| Formula | Symmetry | Theory | Result |
|---|---|---|---|
| LiCuGa2Te4 | I-4 | HSE | calculated direct band gap 1.84 eV |
| K₂Zn₆O₇ | P4₂/mnm, #136 | r2SCANh | calculated direct band gap 2.30 eV; ρ 5.00 g/cc; energy relative to the most stable decomposition products 6 meV atom⁻¹ |